Crystal; Symmetry; Theory; Formation energy [eV per atom]
GaCa₃; P2₁/m; DFT (r2SCAN); -0.25